Relaxed structures from a DFT study of these cases:
- an O vacancy with 2 N in place of 2 O beside it near the interface of amorphous SiO2 on β-Ga2O3(-201)
- an O vacancy near the interface of amorphous SiO2 on β-Ga2O3(-201)

They can include metastable forms and reference structures, such as a clean host or a free molecule. Learned potentials proposed many of the starting structures, and made any amorphous part.

A periodic cell (Ga60N2O153Si33, charge +2), relaxed in r2SCAN:
248
Lattice="10.5862 0 0 0.3246 10.5813 0 0 0 27.0751" pbc="T T T"
Ga 4.127 6.846 0.302
Ga 8.027 0.602 0.371
Ga 10.304 2.895 0.619
Ga 1.79 4.778 0.669
O 9.815 1.116 0.84
O 3.542 5.181 0.863
O 5.855 7.183 0.897
O 8.091 9.407 0.911
O 1.461 3.048 1.125
O 8.987 6.526 1.055
O 2.087 0.338 1.221
Ga 6.414 8.847 1.29
O 10.787 8.882 1.271
O 6.994 1.649 1.431
O 3.076 8.013 1.39
O 4.158 2.396 1.474
O 6.339 4.49 1.46
O 5.181 10.124 1.516
O 9.131 3.852 1.598
O 0.88 5.98 1.701
Ga 4.598 4.108 2.203
Ga 0.195 0.096 2.266
Ga 5.359 1.227 2.323
Ga 7.488 3.254 2.3
Ga 6.634 6.12 2.319
Ga 9.072 8.477 2.282
Ga 2.515 2.114 2.395
Ga 1.511 7.564 2.413
Ga 3.564 9.624 2.391
Ga 9.741 5.468 2.525
O 7.238 8.009 2.979
O 0.833 1.536 3.32
O 1.753 9.331 3.326
O 9.573 10.071 3.276
O 3.533 0.756 3.444
O 3.034 3.687 3.415
O 5.131 5.695 3.396
O 10.088 7.301 3.418
O 5.829 2.889 3.454
O 8.004 5.324 3.451
O 6.394 0.131 3.662
O 8.56 2.313 3.692
O 4.563 8.578 3.698
O 0.168 4.416 3.769
O 2.35 6.573 3.806
Ga 8.074 0.626 4.153
Ga 10.274 2.705 4.177
Ga 1.895 4.843 4.211
Ga 4.085 6.897 4.238
Ga 6.237 9.06 4.239
Ga 5.661 3.091 5.246
Ga 1.618 9.433 5.202
Ga 3.477 0.954 5.27
Ga 7.842 5.229 5.28
Ga 10.017 7.333 5.273
O 5.139 1.435 5.901
O 7.327 3.579 5.911
O 9.512 5.684 5.922
O 1.093 7.805 5.891
O 3.274 9.876 5.882
O 0.13 0.047 6.009
O 6.658 6.432 6.023
O 8.806 8.525 6.001
O 7.948 0.733 6.057
O 2.322 2.156 6.051
O 10.152 2.836 6.071
O 4.52 4.262 6.099
O 1.766 4.945 6.098
O 3.919 7.054 6.106
O 6.088 9.186 6.086
Ga 0.765 1.581 7.031
Ga 9.474 10.061 6.999
Ga 6.171 0.378 7.092
Ga 8.374 2.475 7.073
Ga 2.957 3.683 7.067
Ga 10.578 4.566 7.082
Ga 5.123 5.818 7.061
Ga 2.168 6.685 7.084
Ga 7.286 7.932 7.065
Ga 4.314 8.822 7.095
O 9.578 1.24 8.082
O 1.203 3.329 8.111
O 0.625 6.089 8.116
O 5.532 7.581 8.091
O 2.782 8.222 8.143
O 7.698 9.705 8.079
O 6.827 1.88 8.197
O 9.02 3.974 8.178
O 3.393 5.444 8.152
O 4.964 10.356 8.172
O 1.748 0.53 8.325
O 8.301 6.867 8.338
O 10.459 8.977 8.267
O 3.947 2.63 8.374
O 6.142 4.806 8.351
Ga 10.028 7.276 8.797
Ga 1.568 9.421 8.794
Ga 3.434 0.949 8.924
Ga 5.638 3.122 8.86
Ga 7.843 5.176 8.893
Ga 9.477 1.397 9.92
Ga 5.386 7.749 9.911
Ga 7.642 9.821 9.902
Ga 1.149 3.425 9.953
Ga 3.319 5.541 9.995
O 9.326 10.288 10.428
O 7.07 8.166 10.467
O 0.549 1.815 10.588
O 2.803 3.888 10.62
O 5.615 3.358 10.732
O 4.957 6.126 10.668
O 2.1 6.74 10.701
O 9.91 7.314 10.671
O 4.332 8.981 10.732
O 1.449 9.442 10.673
O 3.264 1.063 10.793
O 10.548 4.588 10.768
O 7.732 5.276 10.813
O 8.31 2.446 11.001
O 6.402 0.223 11.236
Ga 8.175 7.14 11.537
Ga 2.753 8.338 11.525
Ga 10.371 9.189 11.636
Ga 0.6 6.133 11.72
Ga 6.543 2.122 11.79
Ga 9.048 4.03 11.762
Ga 1.59 0.769 11.907
Ga 5.979 5.03 11.858
Ga 4.771 10.548 11.89
Ga 3.694 2.942 12.035
O 8.736 8.731 12.488
O 10.571 0.169 12.67
O 4.936 1.692 12.701
O 0.609 7.805 12.826
O 2.986 9.936 12.794
O 2.124 2.312 12.944
O 4.397 4.567 12.857
O 9.392 5.581 12.872
O 1.596 5.09 12.988
O 7.07 6.517 13.026
O 3.418 7.381 13.011
Ga 7.812 10.236 12.953
O 6.919 3.61 13.109
Ga 9.206 1.244 13.243
O 9.821 2.956 13.205
N 5.405 9.618 13.567
Ga 0.929 3.502 13.701
Ga 3.21 5.711 13.656
Si 8.343 6.121 14.034
N 6.479 9.564 14.139
Ga 3.799 8.765 14.156
Si 10.784 7.813 14.416
Si 6.839 3.708 14.78
O 9.254 7.286 14.755
O 0.655 9.273 14.957
O 7.787 5.01 15.079
O 1.221 6.766 15.089
O 7.438 2.318 15.369
O 0.671 4.065 15.42
O 4.322 7.535 15.406
O 5.377 3.932 15.479
O 9.187 0.404 15.586
O 3.029 5.193 15.613
Si 1.338 5.41 15.955
Si 0.384 10.377 16.121
O 1.101 1.041 16.316
Si 7.979 1.188 16.405
O 3.08 2.812 16.41
Si 4.053 4.095 16.401
Si 4.618 8.105 16.862
O 3.719 9.485 16.923
O 6.773 0.279 16.961
O 6.184 8.454 17.137
Si 1.997 2.005 17.324
O 0.839 5.79 17.413
O 0.366 9.497 17.449
O 8.802 1.772 17.64
O 4.372 4.6 17.899
O 4.074 7.15 18.05
Si 6.621 9.721 18.05
O 7.955 4.14 18.17
O 2.96 1.156 18.291
O 1.124 2.936 18.316
Si 3.677 10.197 18.404
O 9.043 6.409 18.701
Si 8.324 2.724 18.849
Si 4.76 5.91 18.829
O 6.358 6.146 18.764
Si 10.659 6.223 18.786
O 5.241 10.094 18.88
Si 0.861 9.182 18.969
Si 7.777 5.468 19.093
O 7.852 9.406 19.053
O 2.427 9.521 19.194
O 0.694 7.614 19.272
O 6.972 2.138 19.52
Si 0.491 3.418 19.754
O 0.411 5.031 19.8
O 10.395 10.057 19.833
O 9.58 2.806 19.854
O 4.228 5.856 20.343
Si 8.863 9.725 20.3
O 7.753 4.977 20.627
Si 6.839 1.532 21.035
O 7.963 0.392 21.115
O 1.306 3.008 21.058
O 5.376 0.894 21.242
O 9.017 8.493 21.334
O 3.238 10.282 21.717
O 7.258 2.715 22.043
Si 7.205 4.333 22.022
Si 4.305 5.56 21.961
Si 4.052 0.82 22.164
O 3.455 2.3 22.188
O 5.637 4.675 22.195
Si 2.24 3.328 22.344
O 2.921 4.793 22.333
O 0.827 8.774 22.526
Si 9.771 8.623 22.778
Si 2.103 9.764 22.823
O 4.459 6.856 22.922
O 8.201 4.898 23.151
O 1.127 0.568 23.313
O 9.226 9.981 23.495
O 9.287 7.312 23.596
O 4.508 0.503 23.678
O 1.379 3.092 23.719
O 3.02 9.179 24.015
Si 8.225 6.187 24.131
O 6.691 6.619 24.259
Si 0.86 1.711 24.398
Si 5.182 7.167 24.375
O 5.489 8.75 24.636
Si 4.366 9.881 24.632
O 9.869 1.592 24.75
Si 8.954 0.223 24.884
O 8.691 5.753 25.604
O 4.248 6.664 25.581
O 7.638 0.69 25.668
O 1.622 1.423 25.82
O 9.915 9.694 25.907
O 4.06 10.471 26.112
O 10.8 7.22 26.297
O 1.796 9.363 26.338
Si 2.24 0.166 26.656
O 0.141 4.632 26.704
Si 9.774 6.024 26.745
Si 0.36 8.769 26.684

A periodic cell (Ga60N2O153Si33, charge +3, net moment 1 μB), relaxed in r2SCAN:
248
Lattice="10.5862 0 0 0.3246 10.5813 0 0 0 27.0751" pbc="T T T"
Ga 4.119 6.824 0.294
Ga 8.017 0.596 0.36
Ga 10.295 2.892 0.606
Ga 1.781 4.772 0.666
O 9.8 1.115 0.84
O 3.53 5.171 0.885
O 5.842 7.17 0.896
O 8.084 9.399 0.904
O 1.442 3.051 1.145
O 8.99 6.531 1.054
O 2.077 0.345 1.216
Ga 6.406 8.837 1.262
O 10.786 8.884 1.265
O 6.987 1.638 1.431
O 3.067 8.002 1.383
O 4.145 2.391 1.474
O 6.328 4.487 1.464
O 5.172 10.113 1.502
O 9.123 3.846 1.598
O 0.876 5.966 1.713
Ga 4.587 4.099 2.206
Ga 0.181 0.093 2.257
Ga 5.348 1.218 2.307
Ga 7.479 3.247 2.289
Ga 6.62 6.118 2.323
Ga 9.063 8.465 2.268
Ga 2.502 2.106 2.393
Ga 1.502 7.56 2.403
Ga 3.552 9.617 2.37
Ga 9.733 5.46 2.517
O 7.226 8.004 2.973
O 0.822 1.522 3.33
O 1.744 9.324 3.323
O 9.56 10.062 3.273
O 3.521 0.744 3.437
O 3.026 3.673 3.43
O 5.123 5.689 3.41
O 10.081 7.297 3.417
O 5.819 2.882 3.45
O 7.997 5.324 3.451
O 6.372 0.133 3.668
O 8.541 2.314 3.699
O 4.54 8.579 3.701
O 0.147 4.416 3.784
O 2.329 6.577 3.819
Ga 8.059 0.62 4.136
Ga 10.26 2.698 4.165
Ga 1.881 4.839 4.196
Ga 4.069 6.895 4.23
Ga 6.221 9.055 4.22
Ga 5.651 3.081 5.237
Ga 1.613 9.422 5.19
Ga 3.466 0.944 5.255
Ga 7.838 5.212 5.272
Ga 10.015 7.318 5.264
O 5.12 1.432 5.91
O 7.31 3.572 5.926
O 9.498 5.68 5.938
O 1.079 7.807 5.915
O 3.258 9.874 5.898
O 0.125 0.03 6.021
O 6.656 6.411 6.035
O 8.812 8.506 6.019
O 7.936 0.72 6.055
O 2.314 2.139 6.059
O 10.136 2.821 6.072
O 4.516 4.25 6.103
O 1.754 4.938 6.095
O 3.91 7.05 6.11
O 6.082 9.173 6.079
Ga 0.75 1.572 7.02
Ga 2.944 3.676 7.046
Ga 7.284 7.913 7.049
Ga 9.47 10.049 6.991
Ga 6.164 0.365 7.071
Ga 8.364 2.46 7.067
Ga 10.569 4.555 7.073
Ga 5.117 5.804 7.053
Ga 2.161 6.677 7.078
Ga 4.309 8.809 7.084
O 9.554 1.221 8.095
O 1.189 3.317 8.108
O 3.385 5.437 8.144
O 0.621 6.075 8.127
O 5.527 7.574 8.091
O 7.692 9.689 8.067
O 6.815 1.859 8.209
O 9.013 3.956 8.188
O 2.781 8.213 8.168
O 4.961 10.343 8.183
O 1.72 0.53 8.337
O 10.435 8.988 8.322
O 3.929 2.636 8.377
O 6.124 4.803 8.377
O 8.286 6.862 8.363
Ga 5.627 3.108 8.847
Ga 10.022 7.263 8.79
Ga 1.562 9.415 8.791
Ga 3.417 0.95 8.877
Ga 7.837 5.16 8.89
Ga 9.434 1.397 9.924
Ga 1.12 3.415 9.94
Ga 5.391 7.729 9.9
Ga 7.633 9.792 9.868
Ga 3.304 5.519 9.975
O 7.062 8.159 10.486
O 9.275 10.301 10.51
O 0.505 1.813 10.597
O 2.773 3.88 10.62
O 5.563 3.337 10.741
O 4.926 6.127 10.681
O 2.086 6.719 10.697
O 9.912 7.31 10.681
O 1.476 9.453 10.706
O 3.223 1.058 10.766
O 10.523 4.564 10.785
O 7.711 5.266 10.827
O 4.358 8.966 10.776
O 8.264 2.454 10.989
O 6.377 0.183 11.238
Ga 8.17 7.113 11.533
Ga 2.761 8.291 11.494
Ga 10.381 9.158 11.643
Ga 0.582 6.11 11.721
Ga 6.53 2.13 11.792
Ga 9.034 3.993 11.79
Ga 5.966 5.021 11.842
Ga 4.733 10.568 11.816
Ga 1.557 0.784 11.88
Ga 3.686 2.936 12.016
O 8.734 8.702 12.509
O 0.008 0.132 12.71
O 4.921 1.635 12.69
O 0.623 7.801 12.836
O 3.092 9.976 12.842
Ga 7.899 10.282 12.786
O 2.119 2.304 12.932
O 4.394 4.549 12.857
O 9.4 5.559 12.88
O 1.593 5.083 12.985
O 7.085 6.523 13.048
O 3.421 7.382 13.005
O 6.913 3.604 13.106
O 9.818 2.916 13.245
Ga 9.278 1.186 13.451
Ga 3.205 5.698 13.647
Ga 0.932 3.498 13.708
N 5.527 9.552 13.669
Si 8.363 6.12 14.041
Ga 3.714 8.781 14.147
N 6.578 9.606 14.155
Si 10.805 7.81 14.429
Si 6.856 3.716 14.778
O 9.278 7.282 14.765
O 0.698 9.27 14.978
O 7.815 5.003 15.08
O 1.253 6.767 15.086
O 7.46 2.314 15.342
O 0.705 4.069 15.426
O 4.306 7.621 15.388
O 9.272 0.494 15.521
O 5.403 3.944 15.481
O 3.063 5.216 15.609
Si 1.367 5.416 15.966
Si 0.449 10.4 16.126
O 1.17 1.05 16.317
Si 8.025 1.217 16.398
O 3.115 2.834 16.407
Si 4.084 4.118 16.408
O 6.849 0.263 16.929
Si 4.615 8.154 16.865
O 3.717 9.53 16.928
O 6.192 8.491 17.077
Si 2.043 2.033 17.338
O 0.866 5.807 17.416
O 0.342 9.552 17.462
O 8.855 1.801 17.619
O 4.396 4.629 17.901
O 4.096 7.174 18.033
Si 6.655 9.726 18.034
O 7.976 4.152 18.165
O 3.014 1.2 18.31
O 1.151 2.959 18.309
Si 3.696 10.233 18.419
O 6.383 6.175 18.748
O 9.069 6.416 18.701
Si 8.362 2.739 18.845
Si 4.785 5.94 18.833
Si 10.684 6.24 18.794
O 5.272 10.097 18.857
Si 0.858 9.218 18.982
O 7.873 9.389 19.035
Si 7.796 5.481 19.09
O 2.425 9.569 19.184
O 0.712 7.644 19.255
O 7.012 2.122 19.484
O 9.616 2.823 19.849
Si 0.529 3.435 19.76
O 0.449 5.049 19.806
O 10.385 10.079 19.849
O 4.246 5.895 20.342
Si 8.855 9.719 20.309
O 7.759 4.987 20.619
Si 6.822 1.544 21.008
O 1.362 3.004 21.044
O 7.902 0.363 21.117
O 5.326 0.973 21.177
O 9.027 8.482 21.329
O 3.222 10.321 21.713
O 7.261 2.723 22.009
Si 7.207 4.341 22.015
Si 4.311 5.578 21.964
Si 4.057 0.833 22.171
O 5.639 4.685 22.182
O 3.451 2.302 22.322
O 2.926 4.807 22.322
Si 2.241 3.342 22.37
O 0.83 8.791 22.524
Si 9.776 8.621 22.778
Si 2.101 9.787 22.828
O 4.464 6.867 22.933
O 8.2 4.899 23.147
O 1.124 0.582 23.338
O 9.216 9.977 23.485
O 4.608 0.421 23.627
O 9.296 7.309 23.593
O 1.325 3.124 23.713
O 3.033 9.192 24.003
Si 8.226 6.19 24.128
O 6.695 6.629 24.253
Si 0.823 1.738 24.4
Si 5.177 7.146 24.401
Si 4.377 9.882 24.635
O 9.83 1.602 24.734
O 5.459 8.717 24.752
Si 8.935 0.221 24.875
O 8.691 5.758 25.602
O 4.241 6.586 25.582
O 7.616 0.672 25.663
O 1.564 1.464 25.839
O 9.914 9.699 25.898
O 4.037 10.554 26.074
O 0.223 7.224 26.298
O 1.797 9.384 26.329
Si 2.22 0.203 26.643
O 10.723 4.633 26.704
Si 9.776 6.031 26.739
Si 0.364 8.779 26.674

A periodic cell (Ga60N2O153Si33, charge -1, net moment 1 μB), relaxed in r2SCAN:
248
Lattice="10.5862 0 0 0.3246 10.5813 0 0 0 27.0751" pbc="T T T"
Ga 4.097 6.86 0.317
Ga 7.993 0.605 0.393
Ga 10.265 2.897 0.659
Ga 1.762 4.775 0.698
O 9.788 1.111 0.839
O 3.518 5.177 0.829
O 5.827 7.188 0.905
O 8.047 9.403 0.901
O 1.436 3.033 1.108
O 8.964 6.541 1.053
O 2.071 0.338 1.224
O 10.758 8.895 1.266
O 6.939 1.655 1.42
O 3.03 8.018 1.388
Ga 6.375 8.852 1.353
O 4.122 2.387 1.481
O 6.298 4.481 1.461
O 5.133 10.126 1.528
O 9.068 3.87 1.576
O 0.831 5.997 1.681
Ga 4.563 4.098 2.223
Ga 0.158 0.082 2.291
Ga 7.444 3.247 2.327
Ga 6.59 6.11 2.331
Ga 9.037 8.468 2.282
Ga 5.318 1.221 2.362
Ga 2.48 2.103 2.411
Ga 1.48 7.554 2.447
Ga 3.53 9.616 2.438
Ga 9.693 5.471 2.548
O 7.21 7.997 2.983
O 0.795 1.536 3.309
O 1.71 9.323 3.334
O 9.528 10.061 3.265
O 2.981 3.691 3.391
O 5.08 5.686 3.379
O 10.046 7.291 3.419
O 3.494 0.753 3.467
O 5.785 2.879 3.469
O 7.954 5.309 3.454
O 6.38 0.089 3.634
O 8.543 2.272 3.651
O 0.146 4.378 3.716
O 4.558 8.533 3.669
O 2.336 6.533 3.781
Ga 8.041 0.605 4.194
Ga 10.234 2.688 4.212
Ga 1.851 4.822 4.247
Ga 4.057 6.872 4.281
Ga 6.21 9.04 4.283
Ga 1.536 9.432 5.243
Ga 3.415 0.936 5.321
Ga 5.595 3.082 5.286
Ga 7.773 5.229 5.309
Ga 9.931 7.333 5.299
O 1.035 7.768 5.839
O 3.224 9.829 5.833
O 5.104 1.4 5.872
O 7.291 3.549 5.862
O 9.473 5.648 5.873
O 0.034 0.052 5.991
O 6.574 6.42 6.017
O 8.712 8.526 5.978
O 7.882 0.723 6.059
O 2.257 2.15 6.074
O 10.096 2.823 6.07
O 4.434 4.267 6.07
O 1.684 4.919 6.098
O 3.852 7.029 6.113
O 6.013 9.161 6.094
Ga 6.096 0.366 7.149
Ga 0.684 1.571 7.086
Ga 8.294 2.466 7.097
Ga 2.897 3.676 7.127
Ga 10.509 4.551 7.112
Ga 5.056 5.784 7.126
Ga 2.084 6.67 7.09
Ga 7.197 7.926 7.12
Ga 4.234 8.794 7.13
Ga 9.38 10.051 7.058
O 9.498 1.232 8.084
O 3.277 5.417 8.121
O 0.54 6.085 8.115
O 5.447 7.539 8.103
O 2.678 8.204 8.103
O 7.612 9.678 8.088
O 4.843 10.359 8.101
O 6.77 1.882 8.183
O 1.113 3.321 8.151
O 8.956 3.96 8.16
O 10.418 8.941 8.22
O 1.698 0.475 8.274
O 6.108 4.697 8.323
O 8.261 6.803 8.265
O 3.94 2.62 8.362
Ga 9.942 7.277 8.836
Ga 3.359 0.961 8.927
Ga 7.78 5.149 8.928
Ga 1.507 9.394 8.862
Ga 5.603 3.057 9.037
Ga 9.333 1.386 9.951
Ga 0.962 3.432 10.041
Ga 3.132 5.531 9.986
Ga 5.289 7.639 9.984
Ga 7.441 9.815 9.985
O 7.014 8.073 10.377
O 9.172 10.262 10.353
O 0.443 1.761 10.53
O 4.836 5.934 10.46
O 2.65 3.874 10.6
O 3.127 1.138 10.734
O 9.841 7.303 10.672
O 4.185 8.905 10.659
O 1.326 9.425 10.687
O 5.937 0.351 10.802
O 7.672 5.199 10.783
O 2.035 6.775 10.765
O 5.582 3.204 10.89
O 10.38 4.581 10.931
O 8.318 2.34 11.219
Ga 7.98 7.051 11.642
Ga 10.224 9.206 11.593
Ga 0.49 6.194 11.704
Ga 5.753 4.904 11.845
Ga 2.697 8.366 11.76
Ga 4.601 10.5 11.799
Ga 1.473 0.729 11.902
Ga 3.553 2.838 12.021
Ga 8.775 4.123 11.981
Ga 6.419 1.759 12.117
O 8.658 8.676 12.406
O 10.392 0.195 12.625
O 6.354 6.489 12.591
O 2.959 10.02 12.668
O 4.675 1.541 12.784
O 0.726 7.883 12.825
O 1.924 2.335 12.902
O 4.191 4.44 12.872
Ga 9.068 1.376 13.003
O 1.452 5.191 13.02
O 8.981 5.96 12.95
O 3.72 7.339 12.995
O 6.96 3.737 13.195
O 9.695 3.098 13.333
N 7.4 0.787 13.455
Ga 3.129 5.757 13.612
Ga 0.836 3.571 13.712
Ga 7.588 9.555 13.653
Ga 5.508 7.73 13.774
Si 8.364 6.648 14.416
Si 0.553 7.907 14.456
N 7.289 7.971 14.559
Si 6.985 3.918 14.847
O 0.873 9.407 14.942
O 9.77 7.261 15.032
O 1.66 6.883 15.064
O 7.786 5.303 15.175
O 0.731 4.199 15.44
O 4.696 7.291 15.398
O 5.484 4.006 15.517
O 9.25 0.403 15.643
O 7.662 2.637 15.594
O 3.122 5.164 15.677
Si 1.484 5.511 15.941
Si 0.477 10.457 16.096
O 1.13 1.166 16.3
Si 8.058 1.277 16.358
O 3.229 2.79 16.446
Si 4.162 4.105 16.415
Si 4.772 8.057 16.77
O 6.806 0.369 16.878
O 3.841 9.414 16.875
O 6.29 8.493 17.199
Si 2.084 2.033 17.304
O 0.91 5.954 17.365
O 0.522 9.563 17.435
O 8.839 1.702 17.719
O 4.455 4.577 17.949
O 4.171 7.152 18.005
Si 6.698 9.825 17.995
O 8.048 4.161 18.174
O 2.943 1.087 18.271
O 1.249 2.995 18.32
Si 3.767 10.15 18.325
Si 10.715 6.295 18.739
O 9.093 6.455 18.685
Si 8.39 2.736 18.845
Si 4.822 5.925 18.806
O 6.424 6.151 18.81
O 5.326 10.2 18.844
Si 0.977 9.22 18.944
O 7.95 9.56 19.012
Si 7.854 5.488 19.082
O 2.561 9.452 19.19
O 0.711 7.675 19.301
O 7.017 2.231 19.565
Si 0.56 3.475 19.716
O 0.475 5.087 19.741
O 9.658 2.85 19.845
O 10.526 10.116 19.83
Si 8.973 9.824 20.246
O 4.266 5.906 20.331
O 7.86 5.008 20.632
O 8.097 0.488 21.098
Si 6.924 1.58 21.053
O 1.34 3.091 21.06
O 5.487 0.887 21.318
O 9.063 8.587 21.299
O 3.302 10.297 21.723
Si 4.363 5.603 21.932
Si 7.275 4.378 22.008
O 3.511 2.324 22.114
O 7.312 2.76 22.086
Si 4.11 0.844 22.161
O 5.707 4.735 22.168
Si 2.303 3.357 22.322
O 2.999 4.815 22.345
O 0.858 8.812 22.523
Si 9.794 8.689 22.749
Si 2.14 9.796 22.806
O 4.492 6.89 22.914
O 8.245 4.951 23.158
O 1.162 0.606 23.277
O 9.261 10.041 23.49
O 9.292 7.38 23.567
O 4.478 0.577 23.714
O 1.466 3.105 23.716
O 3.031 9.209 24.017
Si 8.252 6.246 24.127
O 6.713 6.662 24.261
Si 0.922 1.729 24.392
Si 5.204 7.213 24.368
O 5.517 8.803 24.578
Si 4.374 9.913 24.635
O 9.933 1.613 24.761
Si 8.992 0.258 24.896
O 8.714 5.813 25.596
O 4.27 6.737 25.582
O 7.677 0.741 25.669
O 1.693 1.419 25.797
O 9.914 9.694 25.896
O 4.079 10.442 26.136
O 0.226 7.232 26.302
O 1.789 9.378 26.329
Si 2.257 0.162 26.674
O 10.706 4.637 26.709
Si 0.359 8.781 26.694
Si 9.782 6.041 26.766
